Hf3TiC4 (Pmmm) by PET-OMat-S (machine-learned potential) => formation enthalpy -0.93 eV atom⁻¹